Computed values

| Compound | Space group | Functional | DOS within ~0.2 eV of E_F [states/eV per atom] |
|---|---|---|---|
| KNaSn2Bi2 | P4mm | LDA (VWN) | 0.443 |